DFT results

1. RhPdP (space group Pnma): r²SCAN number of electrons in occupied 4d states per Rh atom 8.2, centroid of the occupied Rh 4d PDOS (EF = 0) -3.32 eV, number of electrons in occupied 4d states per Pd atom 9.2, centroid of the occupied Pd 4d PDOS (EF = 0) -3.12 eV, number of electrons in occupied 3p states per P atom 3.4, centroid of the occupied P 3p PDOS (EF = 0) -5.48 eV
2. CaLaPd5Si2 (space group P4/mmm): r²SCAN number of electrons in occupied 3p states per Si atom 3.1, centroid of the occupied Si 3p PDOS (EF = 0) -3.57 eV